Calculated properties

HCO adsorbed on the (211) face of rhodium with an existing adlayer of 1.7 EtCp/nm², surface cell area 1.78 nm² by rev-vdW-DF2 (remark: this method missed its lab check on clean surfaces) → energy of formation from CH$_4$(g), H$_2$O(g) and H$_2$(g) 0.98 eV
adsorbed HCO on Ru(0001) with preadsorbed CH$_2$CHCH$_2$ at 2.9 per nm², surface cell area 1.02 nm² by rev-vdW-DF2 (remark: this method missed its lab check on clean surfaces; an adsorbed state may be short-lived) → energy of formation from CH$_4$(g), H$_2$O(g) and H$_2$(g) 1.05 eV